Calculated properties

(101) surface of α-cristobalite SiO₂ with 4.9 Q³ silanols per nm², reaction B-O-H* + InMe3 → B-O-InMe2* + CH4 (next cycle's ligand exchange; following O-H* + BCl3 → O-BCl2* + HCl and then O-BCl2* + H2O → O-BCl(OH)* + HCl and then O-BCl(OH)* + H2O → O-B(OH)2* + HCl; the grafted B is bonded to one O of the surface), simulation box cross-sectional area: 1.63 nm2 by transition-state theory on rev-vdW-DF2//r2SCAN+rVV10 (remark: r2SCAN+rVV10 missed its lab check on barriers) => log_10 k(300 °C) for barrier crossing by the adsorbed reactant (k in s⁻¹) 8.4, log_10 k(400 °C) for barrier crossing by the adsorbed reactant (k in s⁻¹) 9.0